Formula, Symmetry, Theory, Energy of formation [eV/atom]
xenotime yttrium(III) phosphate, -, r2SCAN+rVV10, -3.36
In5NSb4, I-4, PBEsol, 0.02